Simulation summary

Formula & Functional & Remark & C-Si bond length in the transition state (breaking bond) [Å] & Magnitude of the TS imaginary frequency with the slab atoms held fixed [1/cm] & net Bader charge of the adsorbate at the transition state [e] & ZPE correction to the forward barrier [eV] \\
\hline
the reaction cyclo[C(CH2CH3)(SiCl2)CHCHCHCH]* → (EtCp)* + SiCl2* on Si-terminated NiSi2(111) & rev-vdW-DF2 & - & 2.54 & 240 & -1.53 & -0.07 \\
the reaction SiClCH3* → CH3* + SiCl* on Si-terminated NbSi2(10-12) & rev-vdW-DF2 & the surface itself rearranges & 2.54 & 197 & -0.59 & -0.06 \\
the reaction SiCH3* → CH3* + Si* on Si-terminated CoSi2(111) & rev-vdW-DF2 & - & 2.21 & 266 & -0.07 & -0.06 \\
the reaction SiHCH2CHCH2* → CH2CHCH2* + SiH* on Si-terminated IrSi(011) (axes b < a < c) & rev-vdW-DF2 & - & 2.57 & 110 & 0.29 & -0.04 \\
SiCH₃* → CH₃* + Si* on the Ni/Si-terminated NiSi(111) surface & rev-vdW-DF2 & - & 2.24 & 240 & -0.38 & -0.04 \\
the reaction Si(CH3)(N(CH3)2)* → SiN(CH3)2* + CH3* on Mo(110) & rev-vdW-DF2 & - & 2.23 & 184 & -0.43 & -0.08 \\